First-principles data

Crystal	Symmetry	Theory	Result
Ag₃RhLa₄	P4/mmm	DFT (r2SCAN)	mean Bader charge on lanthanum atoms 1.31 e; mean Bader charge on rhodium atoms -1.56 e; mean Bader charge on silver atoms -1.22 e
Au₆Sr₂Ba	P6/mmm	DFT (r2SCAN)	mean Bader charge on barium atoms 1.36 e; mean Bader charge on strontium atoms 1.48 e; mean Bader charge on gold atoms -0.72 e
Sc₃O₂Se₂	C2/m	DFT (r2SCAN)	mean Bader charge on scandium atoms 1.85 e; mean Bader charge on oxygen atoms -1.41 e; mean Bader charge on selenium atoms -1.36 e
Zn₂IrCa₂	C2/m	DFT (r2SCAN)	mean Bader charge on calcium atoms 1.35 e; mean Bader charge on iridium atoms -1.78 e; mean Bader charge on zinc atoms -0.46 e
BiLaBa₂O₆	Fm-3m	DFT (r2SCAN)	mean Bader charge on barium atoms 1.61 e; mean Bader charge on lanthanum atoms 2.10 e; mean Bader charge on bismuth atoms 2.60 e; mean Bader charge on oxygen atoms -1.32 e
Sr2SnBi4	I4/mmm	r²SCAN+rVV10	mean Bader charge on strontium atoms 1.36 e; mean Bader charge on tin atoms -0.36 e; mean Bader charge on bismuth atoms -0.59 e
GaTi₄Si₇	I-4m2	DFT (r2SCAN)	mean Bader charge on titanium atoms 1.26 e; mean Bader charge on gallium atoms -0.18 e; mean Bader charge on silicon atoms -0.69 e
Ba2GdRuO6	Fm-3m	DFT (r2SCAN)	mean Bader charge on barium atoms 1.59 e; mean Bader charge on gadolinium atoms 2.09 e; mean Bader charge on ruthenium atoms 2.15 e; mean Bader charge on oxygen atoms -1.24 e
PtLa₂BaO₅	P4/mbm	DFT (r2SCAN)	mean Bader charge on barium atoms 1.56 e; mean Bader charge on lanthanum atoms 2.08 e; mean Bader charge on platinum atoms 0.70 e; mean Bader charge on oxygen atoms -1.28 e
ordered BaPd₂Sn₁.₅Ge₀.₅	P-4m2	DFT (r2SCAN)	mean Bader charge on barium atoms 1.28 e; mean Bader charge on palladium atoms -0.77 e; mean Bader charge on tin atoms 0.21 e; mean Bader charge on germanium atoms -0.12 e
Nb₄C₂BiS	P-6m2	DFT (r2SCAN)	mean Bader charge on niobium atoms 1.43 e; mean Bader charge on carbon atoms -1.88 e; mean Bader charge on bismuth atoms -0.67 e; mean Bader charge on sulfur atoms -1.27 e
Sr2Rh2Sb	C2/c	DFT (r2SCAN)	mean Bader charge on strontium atoms 1.31 e; mean Bader charge on rhodium atoms -1.10 e; mean Bader charge on antimony atoms -0.43 e
beta-Cu2V2O7	C2/c	DFT (r2SCAN)	mean Bader charge on copper atoms 1.30 e; mean Bader charge on vanadium atoms 2.28 e; mean Bader charge on oxygen atoms -1.02 e
Co₂SrGeN	Cmcm	DFT (r2SCAN)	mean Bader charge on strontium atoms 1.40 e; mean Bader charge on cobalt atoms 0.20 e; mean Bader charge on germanium atoms -0.47 e; mean Bader charge on nitrogen atoms -1.34 e
In₂ZnSr	Cmcm	DFT (r2SCAN)	mean Bader charge on strontium atoms 1.33 e; mean Bader charge on zinc atoms -0.45 e; mean Bader charge on indium atoms -0.44 e
Co₂Y₃La₂	C2/m	DFT (r2SCAN)	mean Bader charge on lanthanum atoms 0.30 e; mean Bader charge on yttrium atoms 1.13 e; mean Bader charge on cobalt atoms -1.99 e